Simulation summary

When zirconium on the aluminum site in zincblende AlP (N$_{defect}$ = 1e20 cm^-3, charge state +1, free-carrier scattering omitted) is calculated with PBEsol (partly with r2SCAN force constants) + T-matrix and Boltzmann transport (remark: the same calculation in r2SCAN missed its lab check on dopants that give free carriers; the defect's scattering is probably a little low; from a small supercell, whose images affect the defect strongly), the average inverse phonon lifetime due to defects at 1 THz is 0.79 ns⁻¹, the average inverse phonon lifetime due to defects at 1.5 THz is 7.3 ns⁻¹, the average inverse phonon lifetime due to defects at 2 THz is 120 ns⁻¹, the average inverse phonon lifetime due to defects at 3 THz is 120 ns⁻¹, the average inverse phonon lifetime due to defects at 4 THz is 91 ns⁻¹ and the average inverse phonon lifetime due to defects at 6 THz is 60 ns⁻¹.